Computed values

HSE06 hybrid DFT run on Ca2PtGaO6 (R-3, No. 148), 16 GPa finished: calculated Eg = 0.00 eV